hexagonal GaTe (P63/mmc) was studied in a photodiode's simulation (drift-diffusion, with HSE06's gap and AMSET on r2SCAN's bands), where its photodiode bandwidth equals 31.22 GHz, its bandwidth-efficiency product equals 18.53 GHz and its saturation current density equals 3664.9 A/cm².
CaC4O4 (I41/amd) was studied in a photodiode's simulation (drift-diffusion, with HSE06's gap and AMSET on r2SCAN's bands), where its photodiode bandwidth equals 0.475 GHz, its bandwidth-efficiency product equals 0.47 GHz, its saturation current density equals 42.3 A/cm² and its quantum efficiency at 213 nm equals 100 %.